Calculated properties

rhombohedral RuV3O6 (R3m, no. 160) by PBE -> V/N 20.5 Å^3/atom
cubic Ba4GeBr4 (P-43m, no. 215) by PBE (remark: without LO-TO splitting) -> highest Γ-point phonon frequency 144 cm-1
orthorhombic Pd3Nb2Se8 (Pbam, no. 55), (010) in-plane biaxial strain of -3.6%, no out-of-plane cell relaxation by PBE (remark: doubtful: the gap is so narrow that the bands may be inverted) -> hole effective mass (harmonic mean over directions) 1.136 mₑ
LiCoCrF6 (P-31c) by PBE+U -> E_form -2.86 eV per atom
Heusler LiAg2Sn by LDA+SOC -> calculated band gap 0.00 eV
monoclinic Ga2GeSiO7 (Cm, no. 8) by MACE-MPA-0 (machine-learned potential) (remark: without LO-TO splitting) -> highest Γ-point phonon frequency 1001 cm-1
Sr2HfZrO6 (P4/mcc), +1.5% biaxial strain in the (001) plane by SevenNet-l3i5 (machine-learned potential) -> V/N 14.5 Å^3/atom
Hf3ZrSe8 (I-42m) by PBEsol -> electron band mass 0.16 mₑ
monoclinic ordered Hf0.5Zr0.5O2 (P21, no. 4) by PBEsol -> V/N 11.5 Å^3/atom
tetragonal ordered ZnS0.5Se0.5 (P-4m2, no. 115), +1% (001) biaxial strain by PBE (remark: without LO-TO splitting) -> highest Γ-point phonon frequency 266 cm-1
monoclinic ordered Hf0.75Zr0.25N (C2/c, no. 15) by PBEsol -> crystal density 12.39 g/cm3, avg. NN distance rNN 2.237 Å, unit-cell edge length a 11.05 Å, unit cell dimension b 6.380 Å, lattice parameter c 5.510 Å, lattice angle β of the conventional cell 109.5 °
trigonal Au4V2O7 (P-3m1, no. 164) by WC (remark: doubtful: it includes the strain energy of another functional's geometry) -> E_form -0.75 eV per atom
fluorite-type AuAl2, -0.5% uniaxial strain parallel to [111] by EAM (force field) -> lowest q = 0 optical phonon frequency ν_opt (minus sign if imaginary) 163.0 cm-1
tetragonal Ba2SnTiO6 (P4/mmm, no. 123) by r2SCAN -> calculated direct band gap 2.464 eV
trigonal MgSnN2 (P3m1, no. 156), pressurized to 12 GPa by PBEsol -> V/N 12.9 Å^3/atom
hexagonal WAl5 (P6322, no. 182), +0.8% uniaxial strain parallel to [0001] by LDA -> average DOS within approximately ±0.4 eV of the Fermi level 0.181 states/eV per atom, E(ε) − E(0) 0.837 meV per atom, σ (uniaxial, tension positive) 2.156 GPa